At the PBEsol level, TlAgSe (P4/nmm, No. 129) shows a minimum optical phonon frequency ω$_{min}$ at the Γ point (imaginary modes negative) of 31.82 cm^-1.
According to PET-OMat-S (machine-learned potential), SiGe (R-3m) has a minimum optical phonon frequency ω$_{min}$ at the Γ point (imaginary modes negative) of 53.28 cm^-1.
At the rVV10 level, CaN2Cl2 (C2/m) (+2.4% biaxial strain in the (001) plane, other dimensions held) shows a minimum optical phonon frequency ω$_{min}$ at the Γ point (imaginary modes negative) of 32.34 cm^-1.
According to HSE06, Li$_2$LaInO$_4$ (I$\bar{4}$2m, No. 121) has a minimum optical phonon frequency ω$_{min}$ at the Γ point (imaginary modes negative) of 151.3 cm^-1.
At the r2SCAN level, spinel magnesium orthogermanate (uniaxially strained by -3% along [001]) shows a minimum optical phonon frequency ω$_{min}$ at the Γ point (imaginary modes negative) of 201.1 cm^-1.
According to HSE06+D3(BJ), 3R-NbS2 (R3m) (+1.5% shear strain between [11-20] and [0001]) has a minimum optical phonon frequency ω$_{min}$ at the Γ point (imaginary modes negative) of 236.3 cm^-1.
At the PBEsol level, V$_2$MoO$_8$ (Cmm2, No. 35) shows a minimum optical phonon frequency ω$_{min}$ at the Γ point (imaginary modes negative) of -121.3 cm^-1.
At the PBEsol level, Li$_2$InAlSeS$_3$ (P1, No. 1) shows a minimum optical phonon frequency ω$_{min}$ at the Γ point (imaginary modes negative) of 82.70 cm^-1, an average ε$_∞$ of 5.008 and a zero-frequency electronic refractive index (directional average) of 2.238.
At the LDA level, AgCuGa$_2$Se$_4$ (I$\bar{4}$, No. 82) (at p = 6 GPa) shows a minimum optical phonon frequency ω$_{min}$ at the Γ point (imaginary modes negative) of 29.28 cm^-1.
According to HSE06, Cd2SnO4 (Pbam) (-2.4% biaxial strain in the (100) plane) has a minimum optical phonon frequency ω$_{min}$ at the Γ point (imaginary modes negative) of 77.71 cm^-1.
At the PET-OMAD-S (machine-learned potential) level, Cs$_2$CaS$_2$ (Ibam, No. 72) shows a minimum optical phonon frequency ω$_{min}$ at the Γ point (imaginary modes negative) of 26.83 cm^-1.
According to PBEsol+D3(BJ), CdZn$_2$Se$_3$ (P3m1, No. 156) (at p = 1.5 GPa) has a minimum optical phonon frequency ω$_{min}$ at the Γ point (imaginary modes negative) of 22.59 cm^-1.
At the r2SCAN level, Ag$_2$Rh$_3$Zn (P4/mmm, No. 123) (cell parameters taken from Ag$_2$Cu$_3$Zn) shows a minimum optical phonon frequency ω$_{min}$ at the Γ point (imaginary modes negative) of 95.53 cm^-1.
At the r2SCAN level, Hf$_3$ZrSn$_2$ (P$\bar{4}$m2, No. 115) (-1.5% (001) biaxial strain) shows a minimum optical phonon frequency ω$_{min}$ at the Γ point (imaginary modes negative) of 64.88 cm^-1.
According to PET-OMAD-S (machine-learned potential), In$_4$LaCd (P4/mmm, No. 123) has a minimum optical phonon frequency ω$_{min}$ at the Γ point (imaginary modes negative) of 39.91 cm^-1.
According to PBEsol, SrHfP$_2$O$_8$ (P$\bar{3}$, No. 147) has a minimum optical phonon frequency ω$_{min}$ at the Γ point (imaginary modes negative) of -52.27 cm^-1, an average ε$_∞$ of 3.114, a zero-frequency electronic refractive index (directional average) of 1.765 and a double refraction (n$_e$ − n$_o$) of 0.000.
At the PBEsol level, Mg$_2$Sc$_2$MoWO$_8$ (C2/m, No. 12) (uniaxially strained by +1.5% along [010]) (remark: not the ground state) shows a minimum optical phonon frequency ω$_{min}$ at the Γ point (imaginary modes negative) of -352.9 cm^-1.
At the r2SCAN level, cesium hexafluoroaurate(V) (R$\bar{3}$m, No. 166) shows a minimum optical phonon frequency ω$_{min}$ at the Γ point (imaginary modes negative) of -42.51 cm^-1.
According to r2SCAN, Hf$_4$Cr (I4/m, No. 87) (at p = 6 GPa) has a minimum optical phonon frequency ω$_{min}$ at the Γ point (imaginary modes negative) of 34.74 cm^-1.
At the PET-MAD-S 1.6 (machine-learned potential) level, Ag2InGaO4 (P-6m2) shows a minimum optical phonon frequency ω$_{min}$ at the Γ point (imaginary modes negative) of 14.51 cm^-1, an orientation-averaged phonon thermal conductivity at room temperature of 10.77 W/mK, a κ$_{ph}$(300 K) perpendicular to the c axis of 9.623 W/mK, a phonon thermal conductivity along the c-axis at room temperature of 13.06 W/mK and an orientation-averaged phonon thermal conductivity at room temperature for isotopically pure material of 10.82 W/mK.
At the SevenNet-0 (machine-learned potential) level, K2MgGeSe4 (I-42m) shows a minimum optical phonon frequency ω$_{min}$ at the Γ point (imaginary modes negative) of 55.52 cm^-1.
According to r2SCAN, SnGe$_6$Pb (R3m, No. 160) has a minimum optical phonon frequency ω$_{min}$ at the Γ point (imaginary modes negative) of 22.97 cm^-1.
At the PET-OMAD-S (machine-learned potential) level, Y2AlSi2 (Immm) (+1% biaxial strain in the (001) plane, other dimensions held) shows a minimum optical phonon frequency ω$_{min}$ at the Γ point (imaginary modes negative) of 136.3 cm^-1.
At the PBEsol level, MgSc$_4$Zr (P4/mmm, No. 123) shows a minimum optical phonon frequency ω$_{min}$ at the Γ point (imaginary modes negative) of 83.27 cm^-1, a phonon resistivity ρ$_{ph}$ perpendicular to c at room temperature of 54.34 μΩ cm, a phonon-limited electrical resistivity ρ$_c$ at room temperature of 114.4 μΩ cm, a total EPC strength λ of 0.474 and an electronic mean free path at room temperature of 2.484 nm.
At the PBEsol level, Cs2PbCl2Br2 (I4/mmm) shows a minimum optical phonon frequency ω$_{min}$ at the Γ point (imaginary modes negative) of 18.34 cm^-1, an average ε$_∞$ of 3.462 and a zero-frequency electronic refractive index (directional average) of 1.861.
At the PBEsol level, TlMgScCl6 (P312) shows a minimum optical phonon frequency ω$_{min}$ at the Γ point (imaginary modes negative) of 38.06 cm^-1, an average ε$_∞$ of 3.323, a zero-frequency electronic refractive index (directional average) of 1.823 and a double refraction (n$_e$ − n$_o$) of -0.004.
At the PBEsol level, Sc$_2$Zr$_2$Ag (I4/mmm, No. 139) shows a minimum optical phonon frequency ω$_{min}$ at the Γ point (imaginary modes negative) of 79.92 cm^-1, a phonon resistivity ρ$_{ph}$ perpendicular to c at room temperature of 54.01 μΩ cm, a phonon-limited electrical resistivity ρ$_c$ at room temperature of 79.91 μΩ cm, a total EPC strength λ of 0.891 and an electronic mean free path at room temperature of 2.463 nm.
According to PET-MAD-S 1.6 (machine-learned potential), dhcp palladium has a minimum optical phonon frequency ω$_{min}$ at the Γ point (imaginary modes negative) of 49.64 cm^-1.
According to rVV10, In$_2$AsPSe$_8$ (P1, No. 1) has a minimum optical phonon frequency ω$_{min}$ at the Γ point (imaginary modes negative) of 34.32 cm^-1.
According to MACE-MPA-0+D3(BJ) (machine-learned potential), carbon dioxide (R$\bar{3}$m, No. 166) has a minimum optical phonon frequency ω$_{min}$ at the Γ point (imaginary modes negative) of 109.8 cm^-1.
At the r2SCAN level, ruthenium tetraphosphide (C222$_1$, No. 20) shows a minimum optical phonon frequency ω$_{min}$ at the Γ point (imaginary modes negative) of 147.0 cm^-1.
According to PET-MAD-S 1.6 (machine-learned potential), B3 aluminium antimonide (uniaxially strained by +2% along [110]) has a minimum optical phonon frequency ω$_{min}$ at the Γ point (imaginary modes negative) of 299.3 cm^-1, an orientation-averaged phonon thermal conductivity at room temperature of 52.80 W/mK and an orientation-averaged phonon thermal conductivity at room temperature for isotopically pure material of 54.77 W/mK. In experiments on unstrained AlSb (F-43m), the thermal conductivity is 0.56 W/(cm K).